Calculated properties

r2SCAN gives monoclinic B2 La1 N2 Th1 (C2/m, monoclinic) a net magnetic moment μ of 0.00 μB per atom.